{"compound": "(1,5-cyclooctadiene)(ethylcyclopentadienyl)iridium adsorbed on bare Cu(111)", "system": "not dissociated, surface concentration 0.67E14 cm-2", "method": "r²SCAN+rVV10", "remark": "this method missed its lab check", "binding energy to the surface (negative if bound) [eV]": -1.23}
{"compound": "the reaction Mo(HN(CH3)2)(NH)* → Mo(NH)* + HN(CH3)2* on Mo/N-terminated β-Mo2N(001)", "method": "harmonic transition-state theory on optB88-vdW//rev-vdW-DF2", "remark": "the same calculation in rev-vdW-DF2 missed its lab check on barriers", "log10 of the forward rate constant in s⁻¹ at 200 °C": 0.6, "log10 of the forward rate constant in s⁻¹ at 300 °C": 2.8, "log10 of the forward rate constant in s⁻¹ at 400 °C": 4.3}
{"compound": "homogeneous gas reaction in which MoF6 and SiH2I2 swap ligands to yield MoF5I and SiH2FI", "method": "ωB97X-D3(BJ)", "Mo-I bond length in the first product (bond formed by the reaction) [Å]": 2.58, "Mo–I Mayer bond order in the first product (new bond)": 1.40, "Hirshfeld charge of Mo in the first product [e]": 1.00, "length of the new silicon–fluorine bond in the second reaction product [Å]": 1.60, "Mayer bond order of the new Si-F bond in the second product": 1.11, "Hirshfeld charge at the Si center of the second product [e]": 0.39}
{"compound": "formation of the SiFClI⁺/H⁻ ion pair in electron collisions with free SiHFClI molecules", "method": "r²SCAN-D4//ωB97X-D3(BJ)", "remark": "not checked against measurements", "thermochemical threshold at 0 K [eV]": 10.90}
{"compound": "Si", "space_group": "#227", "system": "cleavage through a sheet of interstitial H in the (111) plane, Γ_H = 1.95 nm⁻² (1 per 4 primitive 2D cells), cell charge q = 0, cleaved between atomic planes spaced by 2.36 Å", "method": "PBEsol on rescaled r²SCAN geometries", "remark": "not checked against measurements; may be of another magnetic state", "change in rigid work of separation per H atom relative to the pure crystal [eV]": -2.23, "ideal cleavage strength (rigid separation, estimated at the opening where the r2SCAN stress peaks) [GPa]": 17.6, "relative change in peak traction compared with the pure crystal, estimated at the r2SCAN peak opening [%]": -17.7}
{"compound": "amorphous In-Ga-Zn oxide (In:Ga:Zn = 1:1:2)", "system": "O atom (bonded to 2 In and 2 Zn; 3.17 Å from the defect) at an O vacancy (charge 0; the missing O was bonded to 2 In and 2 Zn; nearest metals Zn at 1.7 Å, In at 1.7 Å, In at 2.3 Å, Zn at 3.0 Å and Ga at 3.5 Å)", "method": "DFT (r2SCAN)", "remark": "not checked against measurements; a learned potential made the glass; the structure isn't a minimum in HSE06; with the core hole its sign may differ", "initial-state chemical shift of the O 1s binding energy from its mean in the defect-free film [eV]": 0.08, "initial-state chemical shift of the O 1s XPS binding energy from the same atom's defect-free value [eV]": 0.01}
{"compound": "low-cristobalite SiO2(101) (single-silanol coverage: 4.9 nm⁻²)", "system": "band of the C-C stretch of CH2 bonded to C and Si (mixed with the C-C stretch of CH3 bonded to C; skeletal bend at Si bonded to C and three O; the higher in wavenumber of 2 such; one mode per cell) at the reacting site after the step O-H* + Si(nPr)(OMe)3 → O-Si(nPr)(OMe)2* + MeOH, supercell cross-section 1.6 nm²", "method": "DFT (PBEsol)", "remark": "the product may have lower forms", "average interatomic distance in the bonds that stretch [Å]": 1.533}
{"compound": "otherwise H-covered (0001) surface of 4H-SiC", "system": "reaction B(CH3)3(g) → B(CH3)2* + CH3* (dissociative adsorption) at two neighbouring top atoms (bare Si and bare Si), periodic surface cell, 0.98 nm²", "method": "r²SCAN+rVV10", "remark": "its electronic state is in doubt", "ZPE correction to the transition state energy, referenced to the separated reactants [eV]": -0.07, "zero-point vibrational energy (ZPVE) correction to the adsorption energy of the reactant before it reacts [eV]": -0.03, "zero-point vibrational energy (ZPVE) correction to the reaction energy of the product relative to the separated reactants [eV]": 0.02}
{"compound": "InGaZnO4", "space_group": "#10", "system": "nitrogen at the oxygen position, Ga and Zn ordered in rows, charge -1, Cs symmetry, local vibrational mode: the 2nd highest of 2", "method": "DFT (r2SCAN)", "remark": "its lab check passed, but had no case like this; may lie within the host's longitudinal optical band", "harm. freq. [cm-1]": 709}
{"compound": "bare Ru(0001) surface", "system": "tetrakis(tert-butoxo)hafnium adsorbed on a full inhibitor layer of acetylacetone (enol) (bound by Hacac → C5H7O2* + ½ H2; 2.5 per nm²), surface cell area 1.57 nm², p = 10 Pa", "method": "transition-state theory on rev-vdW-DF2//r²SCAN+rVV10", "remark": "not checked against measurements; with estimated vibrations", "log10(equilibrium coverage) of the molecularly adsorbed species at 250 °C, as a fraction of sites and with reactions neglected": -8.4}
{"compound": "periclase (MgO)", "system": "magnesium vacancy neighboring fluorine at the oxygen position, ground-state structure at each charge state q", "method": "DD-r²SCAN", "remark": "not checked against measurements", "trace of the relaxation volume tensor for q = +1, EF at the VBM [Å³]": 3.1, "relaxation volume at charge +1, Fermi level at the bottom of the conduction band [Å³]": 13.5}
{"compound": "Ca3Ag2Al7", "space_group": "#166", "system": "at the r2SCAN equilibrium geometry", "method": "hybrid DFT (HSE06)", "average carrier speed at the Fermi level [×10⁵ m/s]": 8.27}
{"compound": "BO/Ir(211)", "method": "rev-vdW-DF2", "q_ads (Bader) [e]": -0.18, "adsorption-induced work function shift Δφ for a surface area of 1.09 nm² per adsorbate [eV]": 0.09, "highest-frequency harmonic mode of the adsorbate [cm-1]": 1123}
{"compound": "polar orthorhombic (Pca21) HfO2 with Ca on 3.12% of the cation sites and compensating vacancies on 1.56% of the O sites", "system": "(001) film at +1% biaxial strain, one quasi-random Hf31CaO63 cell", "method": "r²SCAN+rVV10", "effective number of nearest neighbors of Ca": 5.9, "average length of bonds to Ca [Å]": 2.304, "effective number of nearest neighbors of Hf": 6.6, "average length of bonds to Hf [Å]": 2.135, "effective number of nearest neighbors of O": 3.4, "average length of bonds to O [Å]": 2.137}
{"compound": "wurtzite ZnO", "system": "hydrogen interstitial neighboring magnesium at the zinc position, charge +1, Cs symmetry, local vibrational mode: the 3rd highest of 7 found about its light atoms, a bend or wag of H across its bond to O", "method": "HSE06 at r²SCAN's lattice", "harm. freq. [cm-1]": 649}
{"compound": "fluorinated (001) surface of monoclinic ZrO2, with 7.5 bridging F per nm², after adsorbing 7.5 HF per nm²", "system": "1.07 nm^2 surface supercell", "method": "r²SCAN+rVV10", "remark": "a rebuilt layer, which a real surface needn't reach", "vacuum potential energy step change from the unmodified surface, relative to the deep-slab potential [eV]": -0.21}
{"compound": "two-atom system of uncharged Mg and Cl in free space", "system": "most stable electronic state found, E = 0 for the dissociated atoms", "method": "scalar-relativistic LDA", "remark": "not checked against measurements", "interaction energy at a separation of 0.4 Å [eV]": 988.5, "interaction energy at a separation of 0.45 Å [eV]": 748.4, "interaction energy at a separation of 0.5 Å [eV]": 553.5, "interaction energy at a separation of 0.6 Å [eV]": 311.4, "interaction energy at a separation of 0.7 Å [eV]": 186.5, "interaction energy at a separation of 0.8 Å [eV]": 118.5}
{"compound": "an isolated pair of neutral Tc and Te atoms", "system": "lowest electronic state found, spin-unrestricted", "method": "scalar-relativistic LDA", "remark": "unlike r2SCAN's", "net unpaired electron count at an internuclear distance of 1.2 Å": 1, "net unpaired electron count at an internuclear distance of 1.8 Å": 1}
{"compound": "hydroxylated (0001) surface of hexagonal La2O3 with 10.0 OH groups per nm²", "system": "reaction O-H* + MoO2Cl2 → O-MoO2Cl* + HCl (first ligand exchange), periodic surface cell, 1.20 nm²", "method": "r²SCAN+rVV10", "remark": "a more strongly bound state lies off this path; other bonds change too", "zero-point vibrational energy (ZPVE) correction to the adsorption energy of the reactant before it reacts [eV]": 0.02}
{"compound": "hydroxylated (-111) face of monoclinic-phase HfO2 with singly coordinated OH at 2.3 nm⁻² and bridging OH at 2.3 nm⁻²", "system": "band of the O-H stretch of OH bonded to Hf (one mode per cell) at the reacting site before the step O-H* + WF6 → O-WF5* + HF, supercell cross-section 1.3 nm²", "method": "DFT (PBEsol)", "remark": "not checked against measurements; rough, from few k-points", "infrared intensity per cell, sum of the two in-plane polarizations [km/mol]": 9.9}
{"compound": "NiCl2(10-14)", "system": "ligand transfer Cl* + CF3COOH → CF3COO* + HCl, which hands CF3COO to a top Ni atom (originally bonded to 5 Cl), 1.44 nm² cell", "method": "HSE06-D3(BJ)//r²SCAN+rVV10", "remark": "not checked against measurements", "E_ads before reaction (negative = bound) [eV]": -0.86, "reaction energy ΔE = E(separated products) − E(separated reactants) [eV]": 0.59, "energy change from the separated reactants to the products as adsorbed, desorption not included [eV]": 0.16, "product desorption energy [eV]": 0.43, "reaction energy from the separated reactants to the separated products, in the surface's lowest form found [eV]": 0.48}
{"compound": "two-atom system of uncharged Cs and Tl in free space", "system": "head-on impact, CM-frame energies, lowest electronic state obtained", "method": "scalar-relativistic ωB97M-V", "remark": "not checked against measurements", "distance of closest approach at 300 eV [Å]": 1.056, "distance of closest approach at 1000 eV [Å]": 0.791, "distance of closest approach at 3000 eV [Å]": 0.579}
{"compound": "wurtzite AlN with Mg on 16.7% of the cation sites and Ta on 8.33% of the cation sites", "system": "(0001) film at 0% biaxial strain, one quasi-random Al36Mg8Ta4N48 cell, lowest unconstrained path found for polarization reversal in 48 formula units", "method": "DFT-LDA", "remark": "not checked against measurements", "polarization reversal barrier [meV per formula unit]": 82.2}
{"compound": "CH2CCHC adsorbed on Al-terminated θ-CuAl2(001)", "method": "RPBE//rev-vdW-DF2", "remark": "the same calculation in rev-vdW-DF2 missed its lab check; the surface itself rearranges", "E_form using CH4 gas and H2 gas as references [eV]": 5.97}
{"compound": "addition channel of the gas-phase WOCl4 + BH3 reaction leading to WH(BH2O)Cl4", "method": "CCSD(T)//ωB97X-D3(BJ)", "remark": "not checked against measurements; a species has a lower, rearranged form", "ΔH_rxn at 298 K [kJ mol⁻¹]": -12.8}
{"compound": "gas-phase reaction e + PHCl → PH + Cl⁺ + 2e", "method": "CCSD(T)//ωB97X-D3(BJ)", "remark": "not checked against measurements", "thermochemical threshold at 0 K [eV]": 16.13}
{"compound": "gaseous HfCl2(NEtMe)", "system": "name: dichloro(ethylmethylamido)hafnium", "method": "binary-encounter-Bethe (BEB) theory on Hartree-Fock orbitals with an ωB97M-V threshold", "remark": "not checked against measurements; Hartree-Fock's electronic state may differ from DFT's", "total ionisation cross section σ_ion for 8 eV electrons [Å²]": 0.195, "total ionisation cross section σ_ion for 10 eV electrons [Å²]": 0.562, "total ionisation cross section σ_ion for 12 eV electrons [Å²]": 1.08, "total ionisation cross section σ_ion for 15 eV electrons [Å²]": 3.07, "total ionisation cross section σ_ion for 20 eV electrons [Å²]": 7.67, "total ionisation cross section σ_ion for 30 eV electrons [Å²]": 14.0}
{"compound": "CoAl", "space_group": "Pm-3m", "system": "free-standing 0.85 nm diameter [110] nanowire, 20 atoms per repeat, as Al10Co10, 300 K, current along the wire", "method": "DFT (PBEsol)", "remark": "not checked against measurements", "ballistic conductance at -0.2 eV relative to the Fermi level [G₀]": 4.57, "ballistic conductance at -0.1 eV relative to the Fermi level [G₀]": 3.94, "ballistic conductance at +0.1 eV relative to the Fermi level [G₀]": 5.02, "ballistic conductance at +0.2 eV relative to the Fermi level [G₀]": 4.71}
{"compound": "bare Mo(110) versus bare amorphous HfO2", "system": "initial uptake of MoOCl4 with no inhibitor, precursor pressure at the surface 10 Pa", "method": "transition-state theory on r²SCAN+rVV10 (no better than guessing on published processes)", "remark": "this method missed its lab check on sticking probabilities; first steps on ideal surfaces, not a film's selectivity; one patch of a glass that a learned potential made; this approach missed its lab check on selectivity; uptake on Mo(110) may be too high; uptake on bare HfO2 may be too high", "log10 of the uptake rate on Mo(110) over that on bare HfO2 (250 °C)": 0.0, "log10 of the uptake rate on Mo(110) over that on bare HfO2 (400 °C)": 0.0, "log10 of the uptake rate on Mo(110) over that on bare HfO2 (550 °C)": 0.0}
{"compound": "short-circuited Pt(001)/PbTiO3(001)/Pt(001) capacitor with a tetragonal P4mm film", "system": "17 cation planes thick, ending in PbO, fcc Pt strained to fit the film, abrupt single-domain model, with La in place of all the outermost cations at its top interface", "method": "LDA on r²SCAN+rVV10 geometries", "remark": "not checked against measurements; carriers spilled into the film in r2SCAN+rVV10, so barriers and fields reflect a pinned band edge, not the interface; a band edge is near the Fermi level in r2SCAN+rVV10, so carriers may spill into the film; such voltages were far off in lab checks, mostly with the wrong sign", "built-in potential Vbi (n-type Schottky barrier at the top electrode minus that at the bottom, at D = 0) [V]": -0.46}
{"compound": "amorphous 3:2:1 indium-gallium-zinc oxide", "system": "Zn atom (bonded to 4 O at 1.90 to 2.08 Å), undefected host, quenched structure no. 1", "method": "r²SCAN with semicore states", "remark": "such values missed their lab check; a learned potential made the glass", "⁶⁷Zn quadrupole coupling constant (C_Q) [MHz]": 21.2}
{"compound": "orthorhombic GeSe", "system": "ruthenium at the germanium position", "method": "DD-RSH-CAM", "remark": "a charge may not be stable", "ZPL for capture of a valence-band hole (initial charge state -1) [eV]": 1.00, "Franck-Condon shift dFC for capture of a hole by a center of charge -1 [eV]": 0.41, "mean phonon energy of the q → q + 1 hole-capture transition with q = -1 [meV]": 12, "Huang–Rhys factor S (lower bound, hole capture, q = -1)": 33.0, "classical hole capture barrier (q = -1) [eV]": 0.22, "luminescence peak if a centre of charge -1 captures a hole radiatively [eV]": 0.59}